Formula & Theory & Remark & Glass-limit thermal conductivity at room temperature from Cahill's formula [W m-1 K-1] & High-T Cahill-Watson-Pohl minimum thermal conductivity [W m-1 K-1] & Longitudinal acoustic (LA) sound velocity vLA [km s⁻¹] & Transverse speed of sound [km s⁻¹] \\
\hline
amorphous As38Se36Te26 & r²SCAN+rVV10 & a learned potential made the glass; its conductivities tend to be high & 0.25 & 0.25 & 2.15 & 1.13 \\
melt-quenched amorphous Si₂₀.₇Al₁₀.₅Zr₃.₉O₆₄.₉ & r²SCAN+rVV10 & a learned potential made the glass; the cells have voids & 1.0 & 1.2 & 5.80 & 3.31 \\
melt-quenched amorphous Al₁₉.₄Hf₁₇.₂O₆₃.₄ & r²SCAN+rVV10 & a learned potential made the glass & 1.1 & 1.3 & 5.61 & 2.92 \\
melt-quenched amorphous AsSeS (atomic ratio As:Se:S = 18:43:39) & r²SCAN+rVV10 & a learned potential made the glass; its conductivities tend to be high & 0.27 & 0.28 & 2.22 & 1.21 \\
melt-quenched amorphous Al–Mg–O–N (23.8 at.% Al, 21.1 at.% Mg, 51.2 at.% O and 3.9 at.% N) & r²SCAN+rVV10 & a learned potential made the glass & 1.4 & 1.8 & 8.00 & 4.34 \\
melt-quenched amorphous Hf–Sr–O–N (27.9 at.% Hf, 10.9 at.% Sr, 50.2 at.% O and 11 at.% N) & r²SCAN+rVV10 & a learned potential made the glass & 0.77 & 0.84 & 4.38 & 2.23 \\
amorphous Ti71Ta16Zr13 oxide & r²SCAN+rVV10 & a learned potential made the glass & 1.1 & 1.3 & 5.79 & 2.99 \\
melt-quenched amorphous Zn₁₆.₃In₁₁.₄Hf₇.₃Ge₅.₇O₅₉.₃ & r²SCAN+rVV10 & a learned potential made the glass & 0.89 & 0.98 & 4.70 & 2.40 \\
melt-quenched amorphous As₃Te₂Se₅ & r²SCAN+rVV10 & a learned potential made the glass; its conductivities tend to be high & 0.25 & 0.25 & 2.13 & 1.15 \\
melt-quenched amorphous Al–Sc–O–N (38.6 at.% Al, 6.8 at.% Sc, 27.3 at.% O and 27.3 at.% N) & r²SCAN+rVV10 & a learned potential made the glass & 1.4 & 2.0 & 8.58 & 4.76 \\
melt-quenched amorphous Ge₁₃.₃Zr₁₃.₃Hf₆.₇O₆₆.₇ & r²SCAN+rVV10 & a learned potential made the glass & 0.96 & 1.1 & 5.15 & 2.76 \\
melt-quenched amorphous GeTeS (atomic ratio Ge:Te:S = 9:71:20) & r²SCAN+rVV10 & a learned potential made the glass; the alloy has partly unmixed; its conductivities tend to be high & 0.25 & 0.25 & 2.23 & 1.23 \\